1. Ba2Ag2Sn, film, in (010) orientation,, approximately 13 Å thick, indexed in the ordered unit cell, with Zn on the outermost Ag sites: DFT (PBEsol) D(E) averaged from about 0.2 eV below to about 0.2 eV above EF 0.495 states/eV per atom
2. tetragonal V4Ru3Co(110) slab (space group P4/mmm, no. 123), 10.5-Å-thick slab: optPBE-vdW D(E) averaged from about 0.2 eV below to about 0.2 eV above EF 1.212 states/eV per atom, spin polarisation in the vicinity of the Fermi level 13.97 %, maximum spin magnetic moment on a single atom 1.253 Bohr magnetons
3. rhombohedral La2BiTe(11-20) slab (space group R-3m, no. 166), 4.6-Å-thick slab: optB88-vdW D(E) averaged from about 0.2 eV below to about 0.2 eV above EF 0.791 states/eV per atom
4. tetragonal MoIr2Co(100) slab (space group I4/mmm, no. 139), 3.8-Å-thick slab: DFT (r2SCAN) D(E) averaged from about 0.2 eV below to about 0.2 eV above EF 1.009 states/eV per atom, maximum spin magnetic moment on a single atom 2.070 Bohr magnetons
5. VW (space group P4/nmm), (100) surface, 9.2 Å film: rev-vdW-DF2 D(E) averaged from about 0.2 eV below to about 0.2 eV above EF 1.093 states/eV per atom
6. tetragonal CaPtSiGe2(100) slab (space group I4mm, no. 107), 17.4-Å-thick slab: MVS D(E) averaged from about 0.2 eV below to about 0.2 eV above EF 0.296 states/eV per atom
7. Ba2AuSe (space group Cmcm): DFT (PBEsol) D(E) averaged from about 0.2 eV below to about 0.2 eV above EF 0.630 states/eV per atom, arithmetic mean of the Voigt and Reuss shear moduli 14.44 GPa, VRH Young's modulus 37.61 GPa, Poisson's ratio (Voigt–Reuss–Hill average) 0.302, longitudinal wave speed cL in a polycrystal 2.752 km/s, polycrystalline shear wave velocity 1.465 km/s
8. Cu3Au-type TiIr3(311) slab, 6.9-Å-thick slab: vdW-DF-C09 D(E) averaged from about 0.2 eV below to about 0.2 eV above EF 0.974 states/eV per atom
9. monoclinic PtNi2Cu3(010) slab (space group Cm, no. 8), 3.9-Å-thick slab: DFT (r2SCAN) D(E) averaged from about 0.2 eV below to about 0.2 eV above EF 0.553 states/eV per atom, maximum spin magnetic moment on a single atom 0.939 Bohr magnetons
10. Au8CuIn2 (space group Immm), (001) surface, 11.8 Å film: DFT (PBEsol) D(E) averaged from about 0.2 eV below to about 0.2 eV above EF 0.396 states/eV per atom
11. orthorhombic HfW2TiO8(010) slab (space group Imm2, no. 44), 10.2-Å-thick slab: hybrid DFT (HSE06) D(E) averaged from about 0.2 eV below to about 0.2 eV above EF 0.248 states/eV per atom
12. BaIn4Sb2 (space group C2/m), (010) surface, 5.1 Å film: DFT (PBEsol) D(E) averaged from about 0.2 eV below to about 0.2 eV above EF 0.503 states/eV per atom